an O vacancy near the interface of monoclinic HfO2(001) on amorphous SiO2, 0.2 Å into the monoclinic HfO2 from interface 1 by HISS (remark: one site in one model; one charge is only metastable; the defect moves or rebonds away from this site; the same calculation in HSE06 missed its lab check) => transition level above valence band of monoclinic HfO2 (+2/+1) 7.07 eV